DFT results

Task: estimate the PBEsol+SOC result for AgPtPd2 (P4/mmm, #123).
Answer: lowest zone-center optical phonon frequency (negative if imaginary) 88.49 1/cm